Compound & Space group & System & Method & Electron affinity [eV] \\
\hline
SnP4O12 & Pbcn & (001) surface, ending in O (out of 3 O) over O, O, half a plane of P, P, O, 2 O (out of 3 O) and Sn, from the bulk band edges & r²SCAN & 6.92 \\
YZnAsO (101) & P4/nmm & outermost layer As, subsurface ZnO, from the bulk band edges & r²SCAN & 3.25 \\
ordered Cd0.5Zn0.5S (11-3) & Cm & outermost layer CdZnS2, subsurface CdZnS2, from the bulk band edges & r²SCAN & 4.38 \\
Y(SeO3)F (100) & P21/m & outermost layer F, subsurface Se, from the bulk band edges & r²SCAN & 3.02 \\
LiNO3·3H2O (001) & Cmcm & outermost layer a half layer of Li, subsurface O, from the bulk band edges & HSE06 & 2.48 \\
Zn4B6O12S (100) & I-43m & outermost layer a half layer of B, subsurface 2 Zn, from the bulk band edges & r²SCAN & 2.69 \\
chromium arsenate (CrAsO4) & Pnma & (110) slab, outermost layer O (out of 3 O), subsurface 2 O (out of 3 O) and O, from the bulk band edges & r2SCAN+U & 5.15 \\
CrVO4-type InPO4 & Cmcm & (112) surface, ending in O over O and O, from the bulk band edges & r²SCAN & 4.99 \\
Ba2Mg(BO3)2 (01-18) & R-3m & outermost layer 2 O, subsurface B, from the bulk band edges & HSE06 & -1.05 \\
ordered Mg0.75Cd0.25O (100) & Pmn21 & outermost layer MgCdO2, subsurface O, from the bulk band edges & HSE06 & 2.88 \\
mawsonite (Cu6Fe2SnS8) & - & (111) slab, outermost layer Cu4FeS4, subsurface Cu2FeSnS4, from the bulk band edges & r²SCAN & 5.11 \\
ordered Mg0.5Zn0.5Se (110) & I-42d & outermost layer MgZnSe2, subsurface MgZnSe2, from the bulk band edges & r2SCAN+rVV10 & 3.68 \\